Computed values

At the DFT-PBEsol level, Bi replacing Se (Bi$_{\mathrm{Se}}$) in trigonal Cd$_{2}$HgSeTe$_{2}$ (P3m1) (1 in every 4 substituted) (remark: doubtful) shows a total spin moment per cell of 0.329 μB and a max. atomic spin moment m$_{s}$ of 0.063 μB. At the DFT-PBE level, As replacing Se (As$_{\mathrm{Se}}$) in rock-salt CaSe (Fm$\bar{3}$m) (1 in every 16 substituted) (remark: doubtful: the moment doesn't fit the electron count, so bands are partly filled on this k-mesh) shows a total spin moment per cell of 0.824 μB and a max. atomic spin moment m$_{s}$ of 0.214 μB. According to PBE+U, N replacing O (N$_{\mathrm{O}}$) (next to 2 Si) in orthorhombic TiSi$_{2}$O$_{6}$ (C222) (N doping level: 16.7%) has a total spin moment per cell of 1 μB and a max. atomic spin moment m$_{s}$ of 0.519 μB. According to DFT-PBEsol, a neutral vacancy on the Ga sublattice (V$_{\mathrm{Ga}}$) in tetragonal GaAlP$_{2}$ (P$\bar{4}$m2) (calculated in a cell of 32 atoms) (remark: doubtful: the moment doesn't fit the electron count, so bands are partly filled on this k-mesh) has a total spin moment per cell of 1.889 μB and a max. atomic spin moment m$_{s}$ of 0.161 μB. According to DFT-PBE, Ca replacing Y (Ca$_{\mathrm{Y}}$) in trigonal LaYO$_{3}$ (P3m1) (Ca doping level: 25%) has a total spin moment per cell of 1 μB and a max. atomic spin moment m$_{s}$ of 0.084 μB. According to DFT (LDA), P substituting for S in beta-GaS (P63/mmc) (1 in 16) (remark: doubtful: the moment doesn't fit the electron count, so bands are partly filled on this k-mesh) has a total spin moment per cell of 0.615 μB and a max. atomic spin moment m$_{s}$ of 0.079 μB. At the DFT (LDA) level, neutral interstitial F (F$_{\mathrm{i}}$) in triclinic MgMn$_{4}$O$_{6}$ (P$\bar{1}$) (calculated in a cell of 33 atoms) shows a total spin moment per cell of 5 μB and a max. atomic spin moment m$_{s}$ of 4.522 μB. At the PBE0 level, a neutral In vacancy in InAl3N4 (P3m1) (32-atom cell) (remark: doubtful) shows a total spin moment per cell of 0.500 μB and a max. atomic spin moment m$_{s}$ of 0.270 μB. At the DFT-r2SCAN level, Sn replacing Cr (Sn$_{\mathrm{Cr}}$) in alpha-Cr$_{2}$O$_{3}$ (1 in every 16 substituted) (remark: doubtful: the moment doesn't fit the electron count, so bands are partly filled on this k-mesh) shows a total spin moment per cell of 3.552 μB and a max. atomic spin moment m$_{s}$ of 2.912 μB. At the DFT-PBE level, Co replacing Fe (Co$_{\mathrm{Fe}}$) in cubic LaFe$_{4}$Sb$_{12}$ (Im$\bar{3}$) (Co doping level: 25%) shows a total spin moment per cell of 0.000 μB and a max. atomic spin moment m$_{s}$ of 0.000 μB. According to r²SCAN+D3(BJ)-ATM, Cu substituting for Cd in CdZn5STe5 (P3m1) (1 in 4) (remark: doubtful: the moment doesn't fit the electron count, so bands are partly filled on this k-mesh) has a total spin moment per cell of 0.551 μB and a max. atomic spin moment m$_{s}$ of 0.110 μB. At the DFT-r2SCAN level, Ti replacing In (Ti$_{\mathrm{In}}$) (site 2 of 6) in triclinic In$_{6}$AlAs$_{7}$ (P1) (1 in every 12 substituted) (remark: doubtful: the moment doesn't fit the electron count, so bands are partly filled on this k-mesh) shows a total spin moment per cell of 0.889 μB and a max. atomic spin moment m$_{s}$ of 0.715 μB. According to r²SCAN+D3(BJ), Nb replacing Sn (Nb$_{\mathrm{Sn}}$) in trigonal SnZrS$_{2}$Se$_{2}$ (P3m1) (1 in every 4 substituted) (remark: doubtful: the moment doesn't fit the electron count, so bands are partly filled on this k-mesh) has a total spin moment per cell of 0.556 μB and a max. atomic spin moment m$_{s}$ of 0.213 μB. At the MS2 level, O replacing F (O$_{\mathrm{F}}$) (site 2 of 4) in monoclinic Mg$_{3}$NiF$_{8}$ (P2/m) (O doping level: 12.5%) shows a total spin moment per cell of 3 μB and a max. atomic spin moment m$_{s}$ of 1.788 μB. According to DFT-PBEsol, Al replacing Si (Al$_{\mathrm{Si}}$) (site 2 of 3) in a sheet of Si$_{3}$H (1 in every 24 substituted) (remark: doubtful: the moment doesn't fit the electron count, so bands are partly filled on this k-mesh) has a total spin moment per cell of 0.556 μB and a max. atomic spin moment m$_{s}$ of 0.043 μB. At the vdW-DF-C09 level, a neutral vacancy on the Si sublattice (V$_{\mathrm{Si}}$) (site 4 of 4) in rhombohedral PbSi$_{4}$C$_{5}$ (R3m) (calculated in a cell of 30 atoms) (remark: doubtful: the moment doesn't fit the electron count, so bands are partly filled on this k-mesh) shows a total spin moment per cell of 1.71 μB and a max. atomic spin moment m$_{s}$ of 0.370 μB. According to DFT-PBEsol, Re substituting for Ru in RuAsP (Pmn21) (1 in 8) (remark: doubtful: the moment doesn't fit the electron count, so bands are partly filled on this k-mesh) has a total spin moment per cell of 0.590 μB and a max. atomic spin moment m$_{s}$ of 0.221 μB. At the rSCAN level, N substituting for O (site 2 of 2) in ScGa2AlO6 (R3) (16.7% N) shows a total spin moment per cell of 1 μB and a max. atomic spin moment m$_{s}$ of 0.293 μB. At the DFT-PBE level, a neutral Cs antisite on the Rb site (Cs$_{\mathrm{Rb}}$) in cubic CsRbKCrF$_{6}$ (F$\bar{4}$3m) (calculated in a cell of 40 atoms) shows a total spin moment per cell of 12 μB and a max. atomic spin moment m$_{s}$ of 3.006 μB. According to PBEsol+D3, a neutral vacancy on the Ga sublattice (V$_{\mathrm{Ga}}$) in tetragonal AlGaN$_{2}$ (P$\bar{4}$m2) (calculated in a cell of 32 atoms) (remark: doubtful: the moment doesn't fit the electron count, so bands are partly filled on this k-mesh) has a total spin moment per cell of 0.500 μB and a max. atomic spin moment m$_{s}$ of 0.211 μB. According to DFT-HSE06, a neutral Sb-on-Se antisite (next to 3 Sb) in a sheet of BiSbSe3 (under +1.5% of biaxial strain in its plane, 35-atom cell) (remark: doubtful) has a total spin moment per cell of 1 μB. At the DFT-PBEsol level, In replacing Hf (In$_{\mathrm{Hf}}$) in tetragonal ZrHfO$_{4}$ (P$\bar{4}$m2) (1 in every 4 substituted) (remark: doubtful) shows a total spin moment per cell of 0.392 μB and a max. atomic spin moment m$_{s}$ of 0.028 μB. At the PBE+D3(BJ) level, Co replacing Ga (Co$_{\mathrm{Ga}}$) in rhombohedral InGaSe$_{2}$ (R3m) (1 in every 7 substituted) shows a total spin moment per cell of 2 μB and a max. atomic spin moment m$_{s}$ of 1.736 μB. According to rSCAN, Al replacing Si (Al$_{\mathrm{Si}}$) (site 1 of 2) in α-Si$_{3}$N$_{4}$ (P31c) (1 in every 12 substituted) (remark: doubtful) has a total spin moment per cell of 0.499 μB and a max. atomic spin moment m$_{s}$ of 0.121 μB.